DFT results

Mo (space group Im-3m), interstitial Cl, most stable site, Cl taken from HCl with release of H2 by RPBE on rescaled r²SCAN geometries (remark: not checked against measurements) -> E_sol (no ZPE) 7.18 eV, solution energy including r2SCAN zero-point energy 7.22 eV
Cu2O(100) with bridging OH at an areal density of 5.6/nm², standing in for copper's native oxide, reaction OH* + AcOH → OAc* + H2O (AcOH = acetic acid), surface cell area 1.43 nm² by r²SCAN+rVV10 (remark: not checked against measurements) -> reaction energy with the products still adsorbed, referenced to the separated reactants -0.54 eV, reaction energy to the fully separated products, referenced to the separated reactants -0.21 eV, gaseous product desorption energy 0.33 eV
Ir 2-atom cluster on α-cristobalite SiO2(101) with 4.9 Cl per square nanometre, unreacted on the surface by HSE06+D3(BJ)//r²SCAN+rVV10 (remark: the same calculation in r2SCAN+rVV10 missed its lab check; an atom lies within the surface; rests on an intact structure that is metastable against reacting with the surface) -> energy of the heaped or upright form less the flat-lying form 0.52 eV
Si(100)-(2×1), with one Cl on each dimer atom, one impact of a neutral 35 eV Ar atom, incident along the normal, aimed at a point 0.1 Å from the highest atom, which is Cl, on a line that passes 0.10 Å from Cl 1.9 Å above the top and 0.67 Å from Si at the top, slab at 0 K, at the moment of the greatest force on the projectile by RPBE on r²SCAN geometries (remark: not checked against measurements; one trajectory, not a mean) -> potential energy relative to the slab at rest and the projectile at infinity 18.80 eV
β-Si3N4 (space group P63/m), vacancy of N next to interstitial H, charge -3, spin 1/2, on the N site with 3 Si at a mean 1.74 Å, about Cs symmetry, nucleus: N with 3 Si at 1.68 to 2.06 Å, 2.06 Å from the atom with the most spin by r²SCAN on HSE06 geometries -> e²Qq/h (¹⁴N) -2.18 MHz, N↑ − N↓ in the atom's Voronoi cell 0.054 electrons
HF(ads) on PtSi(011) (b < a < c setting) with outermost Si layer by RPBE//rev-vdW-DF2 (remark: the same calculation in rev-vdW-DF2 missed its lab check) -> E_ads (negative if bound) -0.05 eV
tetragonal HfO2 (P42/nmc), in-plane cell vectors of the polar phase's (001) plane scaled by -2% biaxial strain, own orientation of lowest energy by LDA (remark: not checked against measurements) -> shortest axis of the pseudocubic unit cell 4.878 angstrom, median of the three pseudocubic lattice parameters 5.079 angstrom, longest pseudocubic lattice constant 5.122 angstrom
wurtzite GaN doped with 16.7% Y on the cation sites, (0001)-oriented film at -1% biaxial strain, single Ga40Y8N48 special quasirandom structure, monodomain by r²SCAN+rVV10 -> clamped-ion term e33^(0) -0.91 C m⁻², internal-strain contribution to the piezoelectric constant e33 2.04 C m⁻², clamped-ion elastic modulus C33 401 GPa
amorphous oxide with a metal composition of In:Ga:Zn = 2:1:1, O atom (bonded to 4 In; 2.72 Å from the defect) at interstitial H (charge -1; as H on metal; nearest metals Zn at 1.6 Å, In at 2.0 Å, In at 2.4 Å, Zn at 2.8 Å and Ga at 3.7 Å) by r2SCAN (remark: such values missed their lab check; a learned potential made the glass; usually not the lowest form at this charge; includes a lasting rearrangement of the glass) -> ¹⁷O C_Q 1.70 MHz, ηQ 0.21
gaseous GeCl2I⁺, cation of: dichloroiodogermyl radical by ωB97M-V//ωB97X-D3(BJ) -> ground-state multiplicity 1
CICO adsorbed on the Ru (0001) facet by RPBE//rev-vdW-DF2 (remark: the same calculation in rev-vdW-DF2 missed its lab check; some starts fell apart, so it may be short-lived) -> ΔE_form (ref. H2O(g), CH4(g), HI(g), H2(g)) 6.18 eV
Σ3 (110)//(114) asymmetric tilt boundary about [1-10] in body-centered cubic niobium by r²SCAN + Landauer transport (remark: this method missed its lab check) -> areal resistance 0.559 fΩ m², 1 − T̄ for electrons incident from the (110) grain (T̄ = mean transmission probability) 50.7 %, 1 − T̄ for electrons incident from the (114) grain (T̄ = mean transmission probability) 52.2 %, area-normalized Landauer conductance 0.9200 ×10¹⁵ S/m²